DFT results

We ran r2SCAN on HSE06 geometries on Au on Si's site next to C on Si's site in diamond cubic Si (space group Fd-3m) (charge -1, spin 1, about C3v symmetry, nucleus: C with 3 Si at 1.92 Å and 1 Au at 2.26 Å, part of the defect, 2.26 Å from the atom with the most spin) and found that its spin-up minus spin-down electron count in the atom's Voronoi cell is 0.024 electrons.